LaMn$_{2}$Sn$_{2}$Sr (#99) / r2SCAN / B$_{0}$ 50 GPa
GaPr$_{6}$Y (#123) / r2SCAN / B$_{0}$ 36 GPa
Ac$_{2}$Ge$_{2}$O$_{7}$ (#2) / r2SCAN / B$_{0}$ 104 GPa
ZrBr$_{2}$ (zirconium(II) bromide) (#166) / r2SCAN+rVV10 / B$_{0}$ 36 GPa
B$_{3}$BeMn (#31) / r2SCAN / B$_{0}$ 238 GPa
In$_{16}$O$_{17}$ (#8) / r2SCAN / B$_{0}$ 90 GPa
AuS$_{2}$Sc (#166) / r2SCAN / B$_{0}$ 71 GPa
Hg (quicksilver) (#229) / r2SCAN / B$_{0}$ 19 GPa; vs observed: Hg (solid, R-3m): bulk modulus 38.2 GPa (isothermal)
Nb19Ge5 (P2/m) / r2SCAN / B$_{0}$ 180 GPa
GePS (#52) / r2SCAN / B$_{0}$ 22 GPa
CoCrGa$_{2}$ (#14) / r2SCAN / B$_{0}$ 115 GPa
O$_{4}$Sm$_{2}$ (#12) / r2SCAN / B$_{0}$ 150 GPa